{"compound": "GaN", "system": "ruthenium dopant on a gallium site, spin-1/2 center with charge +2, near-Cs symmetry", "method": "r²SCAN on HSE06 geometries", "summed spin population Σρ(Ga) [electrons]": 0.07, "summed spin population Σρ(N) [electrons]": 0.32, "summed spin population Σρ(Ru) [electrons]": 0.60}
{"compound": "zinc-blende GaP", "space_group": "F-43m", "system": "Ta on Ga's site, charge 0, spin 1, about Td symmetry", "method": "DD-PBE0 on HSE06 geometries", "summed spin population Σρ(Ga) [electrons]": 0.33, "summed spin population Σρ(P) [electrons]": 0.37, "summed spin population Σρ(Ta) [electrons]": 1.30}
{"compound": "ordered Hf0.5Zr0.5O2", "space_group": "Pc, No. 7", "system": "gallium-nitrogen pair (Ga_Hf–N_O), polar orthorhombic polymorph, (001) planes occupied alternately by hafnium and zirconium, net charge +1, electron spin 1/2, at the oxygen position averaging 2.11 Å from 2 Hf and 1 Zr, symmetry close to C1", "method": "DD-PBE0 on HSE06 geometries", "summed spin population Σρ(Ga) [electrons]": -0.01, "summed spin population Σρ(Hf) [electrons]": 0.01, "summed spin population Σρ(N) [electrons]": 0.79, "summed spin population Σρ(O) [electrons]": 0.21, "summed spin population Σρ(Zr) [electrons]": 0.00}